Simulation summary

We ran r²SCAN+D3(BJ) on substitutional indium on the tin site (In_Sn) (site 2 of 2) in ordered Sn0.8Ge0.2Se2 (P-3m1) (1 in 12) and found that its substitution energy is 0.37 eV.

When a neutral vacant oxygen site (Va_O) (site 1 of 7) in CaCrP2O7 (P-1) (44-atom cell) is calculated with DFT-LDA (remark: not the ground state), the net magnetic moment of the simulation cell (spin only) is 16 μB and the largest on-site spin moment is 4.031 μB.

We ran r²SCAN+SOC on substitutional tungsten on the tantalum site (W_Ta) (site 1 of 2) in Ta2TiSiC4 (P3m1) (1 in 8) and found that its substitution energy is 1.37 eV.

We ran HSE on a neutral vacant thorium site (Va_Th) in ThZrTiO6 (Cm) (36-atom cell) and found that its mean radial displacement of the defect's first coordination shell (positive outward) is 0.243 angstrom and its displacement d_max of the most displaced host atom is 0.407 angstrom.

We ran r²SCAN on Zr5MnSb2 (I4/mcm) (remark: doubtful; without LO-TO splitting) and found that its highest Γ-point phonon frequency is 262 1/cm.

We ran HSE on CdHg6SeTe4S2 (Cm) and found that its volume per atom is 31.5 Å^3/atom.

When B8P6SbAs (Amm2) is calculated with HSE, the mean nearest-neighbour (NN) distance of antimony for a coordination number of 4 is 2.181 angstrom.

When substitutional bromine on the tellurium site (Br_Te) (site 2 of 2) in In4SbTe3 (I4/mmm) (1 in 12) is calculated with r²SCAN, the substitution energy is -0.51 eV.

When substitutional lanthanum on the calcium site (La_Ca) in BaCaCuBiO5 (P4mm) (1 in 4) is calculated with PBEsol+DMFT, the maximum PM-phase persistent d-shell moment is 0.025 μB and the max. instantaneous d moment is 0.367 μB.

When the Pt5NiGe4(010) surface (Amm2) (6.9 Å film) is calculated with r²SCAN, the ⟨d_NN⟩ is 2.440 angstrom, the film thickness (nucleus to nucleus) is 5.123 angstrom and the shortest interatomic distance is 2.340 angstrom.

We ran optB88-vdW on the Mn2Au3Al(110) surface (P4mm) (9.5 Å film) and found that its total magnetic moment per atom is 1.38 Bohr magnetons per atom.

When Ta3NbPt12 (Fmm2) is calculated with r²SCAN+D3(BJ), the calculated VBM–CBM gap is 0.00 eV.